First-principles data

tetragonal Bi2NiRuZr2 (I-42d)
functional: DFT (r2SCAN)
static relative permittivity: 28

rhombohedral Ca3LiO6Ru (R-3c)
functional: r2SCAN and HSE06
static relative permittivity: 16

orthorhombic AlBiO3 (Pmc2_1)
functional: DFT (r2SCAN)
static relative permittivity: 45
measured: AlBiO3 (rhombohedral, R3c): static permittivity 94.2 (ceramic, 298 K)

monoclinic F6K2Zr (C2/c)
functional: DFT (r2SCAN)
static relative permittivity: 8

orthorhombic La2N4W (Fddd)
functional: DFT (r2SCAN)
static relative permittivity: 21

monoclinic CoO6Sr2U (P2_1/c)
functional: r2SCAN+U and HSE06
static relative permittivity: 14

LaAsO4 (I41/a)
functional: DFT (r2SCAN)
static relative permittivity: 14

α-AlH6Na3
functional: DFT (r2SCAN)
static relative permittivity: 9

monoclinic S2Se (C2)
functional: r2SCAN and r2SCAN+rVV10
static relative permittivity: 7

LiLa4CuO8 (Cmmm)
functional: DFT (r2SCAN)
static relative permittivity: 41

triclinic CoF12Sb2 (P-1)
functional: r2SCAN+U+rVV10 and HSE06
static relative permittivity: 5

tetragonal BaMnPr2S5 (I4/mcm)
functional: r2SCAN and PBEsol+U
static relative permittivity: 22

rhombohedral F6GePd (R-3)
functional: r2SCAN and HSE06
static relative permittivity: 5

2H-AgGaO2
functional: DFT (r2SCAN)
static relative permittivity: 11

tetragonal BaDy2O5Pd (P4/mbm)
functional: DFT (r2SCAN)
static relative permittivity: 23

tetragonal Hg2Se4Sn (I-4)
functional: r2SCAN and r2SCAN+rVV10
static relative permittivity: 17

BaCo(SO4)2 (P-1)
functional: r2SCAN+U and HSE06
static relative permittivity: 9

La2CoGaO6 (R-3)
functional: r2SCAN+U
static relative permittivity: 24

rhombohedral O6Sr3W (R-3)
functional: DFT (r2SCAN)
static relative permittivity: 13

orthorhombic Ba2Fe4O11Sm2 (Cmmm)
functional: r2SCAN+U and HSE06
static relative permittivity: 32

Na3VOS3 (Cmc21)
functional: DFT (r2SCAN)
static relative permittivity: 8

Ba2CdTe3 (Pnma)
functional: r2SCAN and r2SCAN+rVV10
static relative permittivity: 13

monoclinic Ca2O8V3 (C2/m)
functional: r2SCAN+U and HSE06
static relative permittivity: 21

K5La4Si4O16F (I-4)
functional: DFT (r2SCAN)
static relative permittivity: 12

Mg7Mn5O12 (P3m1)
functional: r2SCAN+U and HSE06
static relative permittivity: 14

trigonal O9Ru2Sr4 (P321)
functional: r2SCAN and HSE06
static relative permittivity: 14

CuC2S2O6F6 (P-1)
functional: r2SCAN+rVV10 and HSE06
static relative permittivity: 4

tetragonal CdS2Zn (I-42d)
functional: DFT (r2SCAN)
static relative permittivity: 9

triclinic Sr(OH)Cl·4H2O (P-1)
functional: r2SCAN and r2SCAN+rVV10
static relative permittivity: 8

orthorhombic Ca2FeMnO5 (Pnma)
functional: r2SCAN+U and HSE06
static relative permittivity: 14

rhombohedral Na6P4Pb3S16 (R3m)
functional: DFT (r2SCAN)
static relative permittivity: 14

tetragonal Ag5BiF8 (I-4)
functional: DFT (r2SCAN)
static relative permittivity: 17